Calculated properties

## C solute at the Σ5 (310)[001] STGB in bcc Mo, at interstitial sites, 3.19 atoms nm⁻² of solute
r²SCAN + Landauer transport results
remark: this method missed its lab check on pure metals' clean boundaries; the solute changed the boundary's structure
segregation-induced change in GB specific resistance: 0.381 fΩ m²
area-normalized resistance: 1.05 fΩ m²
average probability of electron reflection: 56.2 %
G/A (Landauer): 0.5370 ×10¹⁵ S/m²

## Ti at the Σ11 (113)[1-10] STGB in fcc Cu, solute in place of Cu, solute density per area 4.72 nm⁻²
r²SCAN + Landauer transport results
remark: this method missed its lab check on pure metals' clean boundaries; may not be converged
segregation-induced change in GB specific resistance: 0.68 fΩ m²
area-normalized resistance: 0.745 fΩ m²
average probability of electron reflection: 45.8 %
G/A (Landauer): 0.6145 ×10¹⁵ S/m²